9R-BaRuO3 [R-3m], Na substituting for Ba (site 2 of 2), 1 in 6 by HSE (remark: doubtful: the cell isn't fully relaxed) -> substitution energy 3.8 eV
CeCs₂Cl₆ (111) surface [Fm-3m], 18.3 Å slab by DFT-LDA -> electron affinity χ 5.4 eV
W₂Ba₃O₉ [R-3c], Cs-on-Ba substitution, on 1 of 6 sublattice sites by r²SCAN -> net spin magnetisation per cell 1 Bohr magnetons, max. atomic spin moment m_s 0.670 Bohr magnetons
LaScFe2O6 [R3], neutral La vacancy, 40-atom cell by AM05 (remark: doubtful: the moment doesn't fit the electron count, so bands are partly filled on this k-mesh) -> net spin magnetisation per cell 31.43 Bohr magnetons, max. atomic spin moment m_s 3.649 Bohr magnetons